Simulation summary

## hydroxylated α-cristobalite SiO2(101) (single silanols, 4.9 OH/nm²), reaction O-Si(OEt)3* + NH2 → O-Si(OEt)2(OCHMe)* + NH3 (hydrogen abstraction by a radical; following O-H* + Si(OEt)4 → O-Si(OEt)3* + EtOH; the grafted Si is bonded to one O of the surface), calculated in a cell of 1.63 square nanometers
transition-state theory on rev-vdW-DF2//r2SCAN+rVV10 results
remark: not checked against measurements; depends by tenths of an eV on whether the radical is hydrogen-bonded; depends on whether the radical takes a hydrogen bond
log10 of the pseudo-first-order rate constant (s⁻¹) for reaction of a free site with the gas at 1 Torr and 100 °C: 5.0
log10 of the pseudo-first-order rate constant (s⁻¹) for reaction of a free site with the gas at 1 Torr and 200 °C: 4.6
log10 of the pseudo-first-order rate constant (s⁻¹) for reaction of a free site with the gas at 1 Torr and 300 °C: 4.4
log10 of the pseudo-first-order rate constant (s⁻¹) for reaction of a free site with the gas at 1 Torr and 400 °C: 4.2

## Cl/Ge(111), reaction BH3(g) + Cl* → BH2* + HCl(g) (exchange with a surface group; the two bonds swap partners) at a surface Ge atom, cell cross-section 1.25 nm² parallel to the surface
transition-state theory on RPBE//r2SCAN+rVV10 results
remark: not checked against measurements
log10 of the gas-surface reaction rate in s⁻¹ per free site at a reactant gas pressure of 1 Torr and 300 °C: -18.3
log10 of the gas-surface reaction rate in s⁻¹ per free site at a reactant gas pressure of 1 Torr and 400 °C: -15.3
log10 of the gas-surface reaction rate in s⁻¹ per free site at a reactant gas pressure of 1 Torr and 500 °C: -13.0

## Si(100)-(2×1), with one H on each dimer atom, reaction Si-H* + SbCl3 → Si-SbCl2* + HCl (ligand exchange on a hydrogen-ended surface), 1.18 nm² cell
transition-state theory on RPBE//r2SCAN+rVV10 results
remark: not checked against measurements; a lower path may exist
log10 of the gas-surface reaction rate in s⁻¹ per free site at a reactant gas pressure of 1 Torr and 100 °C: -25.5
log10 of the gas-surface reaction rate in s⁻¹ per free site at a reactant gas pressure of 1 Torr and 200 °C: -19.8
log10 of the gas-surface reaction rate in s⁻¹ per free site at a reactant gas pressure of 1 Torr and 300 °C: -16.0
log10 of the gas-surface reaction rate in s⁻¹ per free site at a reactant gas pressure of 1 Torr and 400 °C: -13.3